Simulation summary

Compound  Case  Theory  Remark  ΔE_seg from a substitutional site in bulk Al3Sc (negative = attractive) [eV]
Si on the Sc sublattice at the Σ5 (210)[001] symmetric tilt GB of Cu3Au-type Al3Sc  substituted for the most compressed Sc atom, one solute atom per 1.12 nm² of grain boundary  r²SCAN  not checked against measurements; the solute relaxes over 1 Å off that site  -1.31